First-principles data

With transition-state theory on r²SCAN+rVV10, we obtain for the reaction O-H* + SiMe3(NMe2) → O-SiMe3* + HNMe2 (SiMe3(NMe2) = (dimethylamino)trimethylsilane) on a-WO3 surface (4.1 OH nm⁻²) representing the native oxide of tungsten (1.46 nm² cell, gas at 10 Pa) (remark: this method missed its lab check on sticking probabilities; a higher saddle may lie on the way; a lower path may exist; no saddle was found; one patch of a glass that a learned potential made; with estimated vibrations) a decadic logarithm of the reaction probability per incident molecule at 250 °C of 0.0.